First-principles data

A C atom (in COS; bonded to O and S, and to Si of the surface) of reacted COS (inserted into a surface Si-Si bond) on H-terminated Si(100)-(2×1) (one H per dimer atom) (coverage 0.85 × 10¹⁴ cm⁻²) was studied in r2SCAN+rVV10 (remark: other products may be lower), where its r(C-O) equals 1.20 Å, its r(C-S) equals 1.82 Å, its r(C_ads–Si_surf) equals 1.94 Å and its height h above the top non-H atom of the adsorbate-free slab equals 1.7 Å.